Simulation summary

SG4 predicts that CdRh2In (Fm-3m) has a lowest optical phonon at the zone centre (negative if imaginary) of 156.7 cm⁻¹. HSE06 predicts that Ba4AsSe2F (P2/m) has a computed band gap of 1.4 eV. BEEF-vdW gives AlGaS3 (#9) a longitudinal speed of sound in a polycrystal of 4.787 km/s, a transverse speed of sound in a polycrystal of 2.924 km/s and an elastic Debye temperature of 339.6 K. HSE06 predicts that HgInPSe (#160) has a mean electron effective mass of 0.05 m_e. r2SCAN gives TiVSi (#129) (under uniaxial strain of +1% in the [100] direction) a lattice constant c of 6.942 Å, a density of 4.894 g/cm³, a mean distance to the nearest neighbour of 2.534 Å, a shortest distance from V to its first shell of neighbours of 2.491 Å, a longest distance from V to its first shell of neighbours of 2.537 Å and a mean transverse strain of -0.541 %. PET-OMAD-S (machine-learned potential) predicts that AgBiTe2 (#166) (remark: without LO-TO splitting) has a highest zone-center phonon frequency of 117 cm-1. HSE06 gives Na2Pd3O4 (#71) (under uniaxial strain of -1% in the [001] direction) a computed band gap of 2.0 eV. PBEsol predicts that HfV2Se4 (#74) has a formation energy of -0.7 eV/atom. LDA gives CuGaSeTe (#24) a volume of 23 Å³/atom. PET-OMAD-S (machine-learned potential) predicts that Ba2Y2AsP (#74) has a volume of 35 Å³/atom. r²SCAN+SOC gives SrPtCuZn (#160) (remark: doubtful: it includes the strain energy of another functional's geometry) a formation energy of -0.5 eV/atom. PBEsol gives ordered In0.6Al0.4P (#119) (remark: doubtful) a static dielectric constant of 12.